In3Sc2Sr in P4/mmm, no. 123, on the lattice of CaSc2In3; PBEsol; near-Fermi-level density of states (DOS, window half-width ≈ 0.2 eV): 0.670 states/eV per atom; directionally averaged bare plasma frequency: 3.111 eV; intraband plasma energy for polarisation parallel to the basal plane: 3.522 eV; c-axis Drude plasma frequency: 2.055 eV; mean ρ0 × λ over crystal directions: 22.24 10⁻¹⁶ Ω m²; basal-plane ρλ: 17.09 10⁻¹⁶ Ω m²
HfFeIrZn in F-43m; r2SCAN (remark: doubtful: the run may have ended in a false, metastable or unconverged electronic or spin state); near-Fermi-level density of states (DOS, window half-width ≈ 0.2 eV): 1.277 states/eV per atom; average Fermi velocity: 2.264 10⁵ m/s; near-EF spin polarization: -64.36 %; largest local magnetic moment (spin contribution): 2.493 μB
Hf3C2N in P-3m1, no. 164; rVV10; near-Fermi-level density of states (DOS, window half-width ≈ 0.2 eV): 0.163 states/eV per atom
Ga3Ag2Ba in P6/mmm, no. 191, on the lattice of BaAg2Sn3; HSE06; near-Fermi-level density of states (DOS, window half-width ≈ 0.2 eV): 0.426 states/eV per atom